Simulation summary

TaMn4Au (F-43m) by HSE (remark: doubtful) → lowest optical phonon at the zone centre (negative if imaginary) -54.21 cm⁻¹
Ti2Ir2Co2ZnAl (P-4m2) by SevenNet-0 (machine-learned potential) → lowest optical phonon at the zone centre (negative if imaginary) 57.79 cm⁻¹
Zr3B2 (P4/mbm) by PET-OMat-S (machine-learned potential) → lowest optical phonon at the zone centre (negative if imaginary) 83.00 cm⁻¹
In2BiSe (R-3m) by GGA-PBEsol → lowest optical phonon at the zone centre (negative if imaginary) 79.12 cm⁻¹
FrAg2CuSe2 (C2/m) by PET-MAD-S 1.6 (machine-learned potential) (remark: doubtful: it relaxed to a cell whose proportions differ from the given one's by over 8%) → lowest optical phonon at the zone centre (negative if imaginary) 41.28 cm⁻¹
Y3FeAl5 (P-62m) by GGA-PBEsol (remark: not the ground state) → lowest optical phonon at the zone centre (negative if imaginary) 92.51 cm⁻¹
ZrRuMnAl (F-43m) by GGA-PBEsol → lowest optical phonon at the zone centre (negative if imaginary) 191.7 cm⁻¹
Li2YSbS4 (I-4m2) by GGA-PBEsol → lowest optical phonon at the zone centre (negative if imaginary) -104.5 cm⁻¹, reflectance at 589 nm 16.91 %, refractive index at 589 nm 2.268, extinction coefficient at 589 nm 0.488, refractive index at 193 nm 2.047, extinction coefficient at 193 nm 1.807
Co2Cu4Al (C2/m) by EAM (force field) (remark: doubtful: it relaxed to a cell whose proportions differ from the given one's by over 8%) → lowest optical phonon at the zone centre (negative if imaginary) 81.53 cm⁻¹
ordered Cs0.75Rb0.25GaH (Pm) by SevenNet-0 (machine-learned potential) → lowest optical phonon at the zone centre (negative if imaginary) 33.70 cm⁻¹
Cu2HgSnS3Se (Cm) by PET-OMAD-S (machine-learned potential) → lowest optical phonon at the zone centre (negative if imaginary) 39.60 cm⁻¹
Sc2Ag2Cu2CdIn (P-4m2) by GGA-PBEsol → lowest optical phonon at the zone centre (negative if imaginary) 28.13 cm⁻¹
Ru4Fe2NiAl7 (C2/m) by GGA-PBEsol → lowest optical phonon at the zone centre (negative if imaginary) 123.3 cm⁻¹
HfOS (P213), +1.5% uniaxial strain parallel to [001] by GGA-PBEsol → lowest optical phonon at the zone centre (negative if imaginary) 102.1 cm⁻¹, mean electronic relative permittivity 7.320, long-wavelength refractive index (mean over directions) 2.705
Ag5Sn3 (C2/m) by PET-OMAD-S (machine-learned potential) → lowest optical phonon at the zone centre (negative if imaginary) 28.32 cm⁻¹
Ga4BAs4Sb (R3m) by MACE-MPA-0 (machine-learned potential) → lowest optical phonon at the zone centre (negative if imaginary) 38.18 cm⁻¹
TiNbSb (P4/nmm) by PET-OMat-S (machine-learned potential) → lowest optical phonon at the zone centre (negative if imaginary) 96.10 cm⁻¹
Ir8Pt (I4/mmm) by HSE → lowest optical phonon at the zone centre (negative if imaginary) 115.5 cm⁻¹
PdCoAu6 (I4/mmm) by PET-OMat-S (machine-learned potential) → lowest optical phonon at the zone centre (negative if imaginary) 56.83 cm⁻¹
Au9Li (Pmmm) by r²SCAN → lowest optical phonon at the zone centre (negative if imaginary) 21.41 cm⁻¹
Eu4MgIn3 (R-3m) by GGA-PBEsol → lowest optical phonon at the zone centre (negative if imaginary) 49.63 cm⁻¹
Zr2ZnAl (Pmmm) by GGA-PBEsol → lowest optical phonon at the zone centre (negative if imaginary) 123.2 cm⁻¹
In3Al3As2Sb4 (P3m1) by PET-OMAD-S (machine-learned potential) → lowest optical phonon at the zone centre (negative if imaginary) 26.15 cm⁻¹
Fe6Co3PdNi2 (P4/mmm) by SevenNet-0 (machine-learned potential) → lowest optical phonon at the zone centre (negative if imaginary) 43.75 cm⁻¹
IrPd3 (Pm-3m) by DFT-LDA → lowest optical phonon at the zone centre (negative if imaginary) 143.0 cm⁻¹
AgCd2AlSe4 (Cm) by PET-OMAD-S (machine-learned potential) → lowest optical phonon at the zone centre (negative if imaginary) 23.94 cm⁻¹
Y2Mn3NiSi4 (P-4m2) by r²SCAN (remark: doubtful) → lowest optical phonon at the zone centre (negative if imaginary) 112.6 cm⁻¹
Ag4CuAl3 (P2/m) by HSE → lowest optical phonon at the zone centre (negative if imaginary) 55.87 cm⁻¹
C5H4Br2OS2 (C2/c), under an applied pressure of 3 GPa by rVV10 → lowest optical phonon at the zone centre (negative if imaginary) 47.70 cm⁻¹
CuCd2ScTe4 (I-42m) by GAM → lowest optical phonon at the zone centre (negative if imaginary) 43.09 cm⁻¹
TiS5 (Cmcm) by MACE-MPA-0+D3(BJ) (machine-learned potential) → lowest optical phonon at the zone centre (negative if imaginary) -65.89 cm⁻¹
CdBeSSe (R3m) by PET-OMat-S (machine-learned potential) → lowest optical phonon at the zone centre (negative if imaginary) 28.23 cm⁻¹